First-principles data

We ran an independent-particle absorption spectrum (r2SCAN, shifted to G0W0's gap) on La3Sr2N3H4 (I4/mmm, #139) and found that its polarization anisotropy of the absorption onset is 0.30 eV, its theoretical maximum solar cell efficiency for a film 500 nm thick is 29.7 %, its absorption coefficient at 1064 nm is 2.93 per μm, its Δn at 1064 nm is 0.011, its refractive index at 1064 nm is 2.71 and its theoretical absorption onset relative to the band gap is 0.03 eV.

When HfVGe (I4/mmm) is calculated with r2SCAN, the theoretical density is 10.17 g/cm³.

When BaTiSi3O9 (P-6c2) is calculated with r2SCAN+rVV10, the theoretical density is 3.69 g/cm³, the decomposition energy ΔEd (compound minus competing phases) is -19 meV per atom and the E_coh is 6.62 eV/atom. When it is measured, the density is 3.64 g/cm³ (benitoite, measured specific gravity).

When CdLi5 (P-62m, #189) is calculated with phonons alone in r2SCAN, at 300 K, the electron λ_mfp (300 K, r2SCAN) is 8.3 nm.